Crystal; Space group; Functional; Result
tin(IV) dichloride difluoride; I4/mmm; rev-vdW-DF2; net spin moment 0.0 Bohr magnetons per atom
GaMo3B3; Cmcm; r2SCAN+rVV10; computed VBM–CBM gap 0.0 eV